Formula	Symmetry	System	Theory	Result
W₂ZrS₆	P3m1	under biaxial strain of -1% in the (0001) plane	GFN1-xTB (tight binding)	calculated band gap 0.00 eV
YSc₂N₃	Cmcm	-	r2SCAN	hole mass (harmonic mean over directions) 0.364 m_e; shear modulus (Hill average) 65.30 GPa; Young's modulus (Hill average) 172.1 GPa